Simulation summary

compound & space group & case & method & remark & result \\
\hline
B2 WMo & - & - & DFT (r2SCAN) & - & bulk modulus 298 GPa \\
MnCoAl$_2$ & P4/mmm & - & DFT (r2SCAN) & - & net magnetic moment 0.63 μB/atom \\
BaAu$_2$Bi$_2$ & I4/mmm & (213) face & r2SCAN+rVV10 & - & work function 3.52 eV \\
Na$_4$Eu(CN$_2$)$_3$ & Im$\bar{3}$m & - & PBEsol+U & without LO-TO splitting & highest zone-center phonon frequency 2017 cm-1 \\
Pt$_2$SeI$_2$ & I4$_1$/amd & - & DFT (r2SCAN) & - & density 6.89 g/cm³; cohesive energy 3.53 eV/atom \\
MnFeNi$_2$B$_4$ & Pmm2 & - & DFT (r2SCAN) & - & volume 8.0 Å³/atom \\
Nb$_6$V$_3$O$_{11}$ & C2 & - & r2SCAN+U & - & shear modulus 106 GPa; Young's modulus 265 GPa \\
413 MAX phase AlTi$_4$N$_3$ & - & - & linear response in r2SCAN & - & electron-phonon coupling λ 0.12 \\
LiCoSiO$_4$ & Imma & - & hybrid DFT (HSE06) & - & lattice thermal conductivity in its best direction at 300 K by the Boltzmann equation in HSE06 54.77 W/(m K) \\
GaMo$_4$Se$_4$S$_4$ & F$\bar{4}$3m & - & DFT (r2SCAN) & the magnetic order is undecided & net magnetic moment 0.08 μB/atom \\
Cs$_4$GaAlSb$_2$Te$_2$ & C2 & (100) face & DFT (r2SCAN) & - & surface energy 0.12 J/m2 \\
TiMo2Ge & Fm-3m & (311) surface & DFT-PBEsol & - & work function 3.98 eV \\
MgCd2P2 & P-3m1 & - & r2SCAN+rVV10 & - & bulk modulus 69 GPa \\
Sc18CO6N11 & Pmm2 & - & DFT (r2SCAN) & - & shear modulus 156 GPa; Young's modulus 373 GPa \\
Lu$_5$Pb$_3$Ge & C2/m & - & DFT (r2SCAN) & - & shear modulus 35 GPa; Young's modulus 90 GPa \\
YC7 & C2/m & spin-orbit: if heavy & DFT (r2SCAN) & - & resistivity at 300 K of a square wire 8 nm wide in r2SCAN, with any correction for spin-orbit coupling 23.9 μΩ cm \\
LuScTe$_2$ & P$\bar{3}$m1 & - & DFT (r2SCAN) & - & shear modulus 34 GPa; Young's modulus 88 GPa \\
Y$_3$Zr$_9$Pt$_9$Au$_3$Sb$_{16}$ & R3 & - & hybrid DFT (HSE06) & - & calculated least direct gap 1.18 eV; calculated band gap with spin-orbit coupling 0.97 eV \\
Ca$_{10}$Sc$_2$N$_7$ & P$\bar{3}$m1 & - & DFT (r2SCAN) & - & shear modulus 19 GPa; Young's modulus 49 GPa \\
Ta$_2$PdSe$_6$ & C2/m & - & r2SCAN+rVV10 & - & volume 22.3 Å³/atom \\
HfGeSe$_3$ & R3m & - & r2SCAN+rVV10 & - & density 6.48 g/cm³; energy above competing phases 32 meV/atom; cohesive energy 4.76 eV/atom; states at Fermi level 0.14 per eV per atom \\
ZrIBr & Cm & temperature: 300 & r2SCAN+rVV10 & - & lattice thermal conductivity in its best direction at 300 K by the Boltzmann equation in r2SCAN 13.27 W/(m K); mean lattice thermal conductivity with one isotope of each element at 300 K by the Boltzmann equation in r2SCAN 8.39 W/(m K); share of the heat-carrying phonons' scattering that is by four-phonon collisions at 300 K by the Boltzmann equation in r2SCAN 2.7 %; free path beyond which half of the heat is carried at 300 K by the Boltzmann equation in r2SCAN 74.2 nm; lattice thermal conductivity along a at 300 K by the Boltzmann equation in r2SCAN 1.08 W/(m K); lattice thermal conductivity along b at 300 K by the Boltzmann equation in r2SCAN 13.27 W/(m K) \\
ReIr & P-3m1 & no spin & DFT (r2SCAN) & - & calculated band gap 0.00 eV \\
Na$_4$Li$_7$MgSn$_4$ & P$\bar{4}$3m & - & DFT (r2SCAN) & - & volume 20.7 Å³/atom \\